Calculations on tetragonal PdPtSi (I-4m2, No. 119) with SevenNet-l3i5 (machine-learned potential) (remark: doubtful) yield a formation energy per atom of -0.72 eV atom⁻¹.

Calculations on a sheet of TiZrPTe2 (C2/m) (1 layer) with PBE+D3(BJ) yield a formation energy per atom of -0.94 eV atom⁻¹.

With DFT (r2SCAN), we obtain for Pd3PtSiGe3 (Imm2) a formation energy per atom of -0.39 eV atom⁻¹.

With DFT (PBEsol), we obtain for Cd2Ti3O8 (R-3m) a formation energy per atom of -2.44 eV atom⁻¹.

Calculations on monoclinic Ga2ZnLi3Na3 (Cm, No. 8) with AM05 (remark: doubtful: it includes the strain energy of another functional's geometry) yield a formation energy per atom of 0.01 eV atom⁻¹.

With DFT (LDA), we obtain for MgZnSiS4 (Imma) (remark: doubtful: it includes the strain energy of another functional's geometry) a formation energy per atom of -0.86 eV atom⁻¹.

With PET-OMAD-S (machine-learned potential), we obtain for Cd10SeSTe8 (Pm) a formation energy per atom of -0.40 eV atom⁻¹.

With MACE-MPA-0 (machine-learned potential), we obtain for YNbO4 (P21/c) a formation energy per atom of -3.17 eV atom⁻¹.

With PET-OMAD-S+D3(BJ) (machine-learned potential), we obtain for Ga4AlAs2PSb2 (Cm) a formation energy per atom of -0.20 eV atom⁻¹.

With DFT (PBEsol), we obtain for a sheet of HfTaSe4 (P2/m) (1 layer) (remark: doubtful: it includes the strain energy of another functional's geometry) a formation energy per atom of -1.02 eV atom⁻¹.

With DFT (LDA), we obtain for rhombohedral ordered Mg0.5Zn0.5Sn0.5Ge0.5O3 (R3, No. 146) a formation energy per atom of -2.06 eV atom⁻¹.

Calculations on tetragonal niobium tetratelluride (P4/mcc, No. 124) with SevenNet-0 (machine-learned potential) yield a formation energy per atom of -0.37 eV atom⁻¹.